Al4Ga2Be2O11 [C2/c] | DFT (PBEsol) | magnetic moment: 0.00 μB per atom
Al4In4MgPbF30 [P-1] | r2SCAN+rVV10 | magnetic moment: 0.00 μB per atom
orthorhombic barium metaniobate [C2221] | DFT (r2SCAN) | magnetic moment: 0.00 μB per atom
CaCu5-type Co5La | DFT (r2SCAN) | magnetic moment: 1.31 μB per atom [measured: saturation moment per atom 1.18 μB (CaCu5 type, 4.2 K)]
Hf3CuS6 [P31m] | DFT (PBEsol) | magnetic moment: 0.00 μB per atom
zinc tantalate [R3] | DFT (r2SCAN) | magnetic moment: 0.00 μB per atom
AgSnBr3 [R3c] | r2SCAN+rVV10 | magnetic moment: 0.00 μB per atom
HoPdSb [F-43m] | r2SCANh (remark: 4f moments left out) | magnetic moment: 0.00 μB per atom